Computed values

Task: estimate the r²SCAN result for a (110)-oriented film of HfRu intermetallic (about 11 Å thick, with Be for the outermost Hf).
Answer: density of states within about 0.2 eV of the Fermi level 0.432 states/eV per atom

Q: What does GGA-PBE give for NiAs-type PtBi [No. 194]?
A: The density of states within about 0.4 eV of the Fermi level is 0.456 states/eV per atom.

Task: estimate the GGA-PBEsol result for P substituting for O (site 1 of 2) in HfThSi2O8 [I-4m2] (1 in 24).
Answer: net spin moment of the cell 1 μB and largest spin moment on one atom 0.259 μB

Q: What does HSE give for the (100) surface of monoclinic AlNbO₄ (aluminum niobium oxide) [No. 4] (9.7 Å film)?
A: The ionization energy is 8.60 eV.

Task: estimate the WC result for monoclinic K₂PbSiTe₄ [No. 12] (remark: doubtful: it includes the strain energy of another functional's geometry).
Answer: formation energy -0.46 eV per atom

Task: estimate the PBE+D3(BJ) result for monoclinic W₃NbSe₂Te₆ [No. 6].
Answer: mean spacing of the layers 13.20 Å

Q: What does GGA-PBE give for a F-on-O substitution (F_O) in trigonal TiO₂ (titanium oxide) [No. 152] (1 in 18)?
A: The net spin moment of the cell is 0.926 μB and the largest spin moment on one atom is 0.161 μB.

Task: estimate the GGA-PBE result for the (112̄0) surface of hexagonal NbMoN₂ (niobium molybdenum nitride) [No. 187] (4.3 Å film) (remark: doubtful: it includes the strain energy of another functional's geometry).
Answer: surface energy 2.50 J/m²

Q: What does PET-MAD-S 1.6 (machine-learned potential) give for TiV2C3 [Immm]?
A: The transverse speed of sound in a polycrystal is 5.482 km/s and the elastic Debye temperature is 857.6 K.

Task: estimate the r²SCAN result for the (100) surface of tetragonal PrAg₂Si₂ (praseodymium silver silicide) [No. 139] (4.2 Å film).
Answer: magnetic moment 0.47 μB per atom

Q: What does GGA-PBEsol give for trigonal BaI₂ (barium iodide) [No. 157]?
A: The calculated widest gap near the Fermi level is 2.979 eV and the calculated gap between filled and empty levels is 2.979 eV.

Task: estimate the AM05 result for TiMoP [Pmn21] (remark: doubtful: it includes the strain energy of another functional's geometry).
Answer: formation energy -0.91 eV per atom

Q: What does PBE+D4 give for monoclinic Bi₂Sb₂Se₃Te₃ [No. 6] (remark: doubtful)?
A: The shear modulus (Hill average) is 24.39 GPa, the Young's modulus (Hill average) is 60.65 GPa and the Poisson's ratio (Hill average) is 0.243.

Task: estimate the GGA-PBEsol result for rhombohedral Cd₂TiSnO₆ (cadmium titanium tin oxide) [No. 146].
Answer: bulk modulus 153 GPa

Task: estimate the r²SCAN result for the (010) surface of monoclinic Pb₃Cd₂Se₅ (lead cadmium selenide) [No. 12] (9.0 Å film).
Answer: mean distance to the nearest neighbour 2.835 Å, distance between the film's outermost nuclei 6.189 Å and shortest distance between two atoms 2.752 Å

Task: estimate the MACE-MPA-0 (machine-learned potential) result for the (110) surface of orthorhombic TiSnS₄ (titanium tin sulfide) [No. 74] (5.1 Å film).
Answer: surface energy 0.29 J/m²

Task: estimate the SCAN result for a Cu-on-Mn substitution (Cu_Mn) in rhodochrosite (MnCO₃) (1 in 8).
Answer: net spin moment of the cell 4 μB and largest spin moment on one atom 4.572 μB

Task: estimate the GGA-PBEsol result for the (111) surface of Cs₂SnI₆ double perovskite (20.0 Å film).
Answer: electron affinity 5.47 eV

Q: What does MACE-MPA-0+D3(BJ) (machine-learned potential) give for orthorhombic NaCuHf₂Se₅ (sodium copper hafnium selenide) [No. 63]?
A: The formation energy is -1.19 eV per atom.

Task: estimate the HSE06@PBE result for the (112̄0) surface of trigonal Ge₅Si [No. 156] (4.0 Å film, hydrogen-capped).
Answer: calculated smallest direct gap 2.736 eV

Q: What does PBE+D3(BJ) give for the (010) surface of monoclinic Ba₃Zn₂As₄ (barium zinc arsenide) [No. 12] (9.0 Å film) (remark: doubtful: the gap is so narrow that the bands may be crossed or inverted)?
A: The calculated smallest direct gap is 0.330 eV.

Q: What does MACE-MPA-0 (machine-learned potential) give for Pt substituting for Au in Nb3Au [Pm-3n] (1 in 8)?
A: The substitution energy is -1.38 eV.

Q: What does PET-MAD-S 1.6 (machine-learned potential) give for Sn3Si [P-4m2]?
A: The elastic Debye temperature is 223.6 K.

Q: What does GGA-PBEsol give for orthorhombic LiTi₂O₄ (lithium titanium oxide) [No. 44]?
A: The formation energy is -2.90 eV per atom.

Q: What does PBE+D3 give for the (111) surface of cubic LuH₂ (5.8 Å film)?
A: The work function is 2.89 eV.

Task: estimate the PBE+D4 result for the (100) surface of Ca4P2O [I4/mmm] (8.9 Å film).
Answer: calculated smallest direct gap 0.914 eV

Task: estimate the MACE-MPA-0 (machine-learned potential) result for monoclinic GeSi₅ [No. 10].
Answer: formation energy 0.00 eV per atom

Task: estimate the HSE result for a neutral vacant P site (Va_P) (site 1 of 3) in monoclinic InAlPAs [No. 6] (24-atom cell).
Answer: calculated widest gap near the Fermi level 0.382 eV and calculated gap between filled and empty levels 0.000 eV

Q: What does PET-OMat-S+D3(BJ) (machine-learned potential) give for a neutral Al-on-La antisite in LaYAl2O6 [R32] (40-atom cell, from the pure elements)?
A: The formation energy is 4.77 eV.

Task: estimate the GGA-PBE result for a Pb-on-In substitution (Pb_In) (site 2 of 3) in monoclinic In₃Ga₂P₅ (indium gallium phosphide) [No. 8] (1 in 9).
Answer: lattice constant a 7.134 Å, lattice constant b 4.118 Å, lattice constant c 16.94 Å, mean distance from the doped site to its 4 nearest neighbours 2.678 Å and change in volume per atom 1.873 %

Q: What does HSE06@PBE give for the (112̄0) surface of rhombohedral PbCdSeTe [No. 160] (6.5 Å film)?
A: The ionization energy is 5.38 eV.

Q: What does PET-MAD-S 1.6 (machine-learned potential) give for a neutral vacant Ta site (Va_Ta) (site 1 of 3) in monoclinic Ta₄As₃P [No. 5] (32-atom cell, from the pure elements)?
A: The formation energy is 2.04 eV.